Computed values

[r2SCAN+rVV10] SiH3(NMe2) adsorbed on amorphous Ta2O5 with 4.7 OH per nm², coverage 0.79 per nm², intact (remark: one small patch, and a learned potential made the glass; the surface is metastable, as it has a lower form): shortest adsorbate–surface N–Ta distance = 2.45 Å, largest change in Si–N bond distance upon adsorption = 0.080 Å, largest change in C–N bond distance upon adsorption = 0.034 Å, largest change in Si–H bond distance upon adsorption = -0.013 Å
[r2SCAN+rVV10] NF3 on clean Ta(110), coverage 0.81 per nm², intact (remark: at best metastable, as a reacted form is lower in r2SCAN+rVV10): shortest adsorbate–surface N–Ta distance = 2.39 Å, largest change in F–N bond distance upon adsorption = 0.018 Å